Simulation summary

When the band of the antisymmetric C-H stretch of CH2 bonded to C and O (the lower in wavenumber of 2 such; one mode per cell) at the reacting site after the step O-HfCl3* + glycol → O-HfCl2(OCH2CH2OH)* + HCl (earlier: HfCl4 binds at O-H and loses Cl as HCl) on α-cristobalite SiO2(101) with 4.9 single silanols per nm² (1.6 nm² cell) is calculated with PBEsol (remark: not checked against measurements; another conformer than in r2SCAN+rVV10; the product may have lower forms; rough, from few k-points), the IR band intensity per simulation cell (sum over both field directions parallel to the surface) is 780 km/mol. When an O atom (bonded to 4 Ga; to 3 Ga without the defect; 3.95 Å from the defect) at interstitial H (charge +1; as a hydroxyl; nearest metals Ga at 2.3 Å, Ga at 2.4 Å, Ga at 2.4 Å, Ga at 2.5 Å and Ga at 2.9 Å) in amorphous Ga₂O₃ (a-Ga₂O₃) is calculated with r2SCAN (remark: such values missed their lab check; a learned potential made the glass), the ¹⁷O quadrupolar coupling constant C_Q is 1.89 MHz and the electric field gradient asymmetry parameter is 0.49. We ran PBE0-D3(BJ)//ωB97X-D3(BJ) on the reactant complex of the gas-phase ligand exchange TiH(N(CH3)2)2Cl + SiH4 → TiH2(N(CH3)2)2 + SiH3Cl (S = 0) (remark: not checked against measurements) and found that its enthalpy change from the free reactants at 298 K is -6.9 kJ mol⁻¹. We ran RPBE ΔSCF on r2SCAN+rVV10 geometries on a C atom (in C3H7Si; bonded to 3 H and Si) of reacted SiMe3Cl (split into C3H7Si (on Ti), 2 × H (on Ti) and Cl (on Ti)) on bare Ti(0001) (coverage 0.84 per nm²) (remark: its lab check passed, but had no case like this; other products may be lower) and found that its binding energy of the C 1s photoemission line (zero at the Fermi level, calibrated using one measured line) is 284.46 eV.